Li-Ga co-doped wurtzite ZnO with 25% Li and 25% Ga on the cation sites, stress-free, one quasi-random Zn24Li12Ga12O48 cell / LDA (remark: not checked against measurements) / piezoelectrically stiffened longitudinal sound velocity along the c axis 6.27 km/s
wurtzite Al$_{0.67}$Sc$_{0.33}$N containing 33.3 at.% gallium relative to total cations, stress-free, one quasi-random Sc16Al16Ga16N48 cell / r2SCAN / piezoelectrically stiffened longitudinal sound velocity along the c axis 7.84 km/s
wurtzite-phase Al$_{0.67}$Sc$_{0.33}$N in which 2.08% of the anions are replaced by carbon and 2.08% by oxygen, stress-free, one quasi-random Al32Sc16CN46O cell / PBEsol / piezoelectrically stiffened longitudinal sound velocity along the c axis 8.46 km/s
wurtzite Al$_{0.67}$Sc$_{0.33}$N containing 4.17 at.% gadolinium relative to total cations, stress-free, one quasi-random Al30Sc16Gd2N48 cell / LDA / piezoelectrically stiffened longitudinal sound velocity along the c axis 8.04 km/s
wurtzite AlN with Ca on 8.33% of the cation sites and Zr on 8.33% of the cation sites, (0001) film at -3% biaxial strain, one quasi-random Al40Ca4Zr4N48 cell / PBEsol (remark: not checked against measurements) / piezoelectrically stiffened longitudinal sound velocity along the c axis 9.81 km/s
wurtzite Al0.67Sc0.33N with B on 12.5% of the cation sites, stress-free, one quasi-random Al26Sc16B6N48 cell / PBEsol / piezoelectrically stiffened longitudinal sound velocity along the c axis 7.69 km/s
cation-deficient wurtzite GaN with 6.25% of cation sites vacant to compensate Ti on 18.8% of cation sites, stress-free, one quasi-random Ga36Ti9N48 cell / LDA (remark: not checked against measurements) / piezoelectrically stiffened longitudinal sound velocity along the c axis 7.42 km/s
wurtzite AlN with Y on 16.7% of the cation sites, (0001) film at -2% biaxial strain, one quasi-random Al40Y8N48 cell / PBEsol (remark: not checked against measurements) / piezoelectrically stiffened longitudinal sound velocity along the c axis 9.26 km/s
wz-BeO, stress-free / HSE06 (remark: not checked against measurements) / piezoelectrically stiffened longitudinal sound velocity along the c axis 12.84 km/s
Be-Hf co-doped wurtzite GaN with 12.5% Be and 12.5% Hf on the cation sites, stress-free, one quasi-random Ga36Be6Hf6N48 cell / PBEsol (remark: not checked against measurements) / piezoelectrically stiffened longitudinal sound velocity along the c axis 6.76 km/s
wurtzite AlN containing 8.33 at.% lanthanum relative to total cations, (0001) film at +2% biaxial strain, one quasi-random Al44La4N48 cell / r2SCAN (remark: not checked against measurements) / piezoelectrically stiffened longitudinal sound velocity along the c axis 9.46 km/s
wurtzite GaN with La on 8.33% of the cation sites, (0001) film at -2% biaxial strain, one quasi-random Ga44La4N48 cell / r2SCAN+rVV10 (remark: not checked against measurements) / piezoelectrically stiffened longitudinal sound velocity along the c axis 7.61 km/s
wurtzite GaN containing 8.33 at.% yttrium relative to total cations, (0001) film at -2% biaxial strain, one quasi-random Ga44Y4N48 cell / r2SCAN+rVV10 (remark: not checked against measurements) / piezoelectrically stiffened longitudinal sound velocity along the c axis 7.80 km/s
Mg-Si co-doped wurtzite AlN with 8.33% Mg and 8.33% Si on the cation sites, (0001) film at +3% biaxial strain, one quasi-random Al40Mg4Si4N48 cell / PBEsol (remark: not checked against measurements) / piezoelectrically stiffened longitudinal sound velocity along the c axis 9.84 km/s
wurtzite Al$_{0.75}$Sc$_{0.25}$N containing 12.5 at.% boron relative to total cations, stress-free, one quasi-random Al30Sc12B6N48 cell / r2SCAN / piezoelectrically stiffened longitudinal sound velocity along the c axis 9.34 km/s
wurtzite-phase Zn$_{0.67}$Mg$_{0.33}$O with an uncompensated oxygen vacancy concentration of 2.08% of O sites, stress-free, one quasi-random Zn32Mg16O47 cell / LDA (remark: not checked against measurements) / piezoelectrically stiffened longitudinal sound velocity along the c axis 6.74 km/s
wurtzite GaN containing 33.3 at.% indium relative to total cations, stress-free, one quasi-random Ga32In16N48 cell / r2SCAN (remark: not checked against measurements) / piezoelectrically stiffened longitudinal sound velocity along the c axis 7.16 km/s
wurtzite AlN with Ca on 8.33% of the cation sites and Sn on 8.33% of the cation sites, stress-free, one quasi-random Al40Ca4Sn4N48 cell / r2SCAN+rVV10 / piezoelectrically stiffened longitudinal sound velocity along the c axis 9.62 km/s
cation-deficient wurtzite Al$_{0.75}$Sc$_{0.25}$N with 6.25% of cation sites vacant to compensate Si on 18.8% of cation sites, stress-free, one quasi-random Al24Sc12Si9N48 cell / LDA / piezoelectrically stiffened longitudinal sound velocity along the c axis 8.60 km/s
wurtzite AlN containing 8.33 at.% gallium relative to total cations, stress-free, one quasi-random Al44Ga4N48 cell / r2SCAN+rVV10 / piezoelectrically stiffened longitudinal sound velocity along the c axis 10.82 km/s
wurtzite AlN with Mg on 16.7% of the cation sites and Ta on 8.33% of the cation sites, (0001) film at +1% biaxial strain, one quasi-random Al36Mg8Ta4N48 cell / LDA (remark: not checked against measurements) / piezoelectrically stiffened longitudinal sound velocity along the c axis 8.48 km/s
wurtzite Al0.75Sc0.25N with Y on 8.33% of the cation sites, (0001) film at +3% biaxial strain, one quasi-random Al32Sc12Y4N48 cell / PBEsol (remark: not checked against measurements) / piezoelectrically stiffened longitudinal sound velocity along the c axis 7.94 km/s
wurtzite AlN with Li on 4.17% of the cation sites and Si on 8.33% of the cation sites, stress-free, one quasi-random Al42Si4Li2N48 cell / PBEsol / piezoelectrically stiffened longitudinal sound velocity along the c axis 10.75 km/s
wurtzite AlN containing 8.33 at.% scandium relative to total cations, (0001) film at -2% biaxial strain, one quasi-random Al44Sc4N48 cell / LDA (remark: not checked against measurements) / piezoelectrically stiffened longitudinal sound velocity along the c axis 10.74 km/s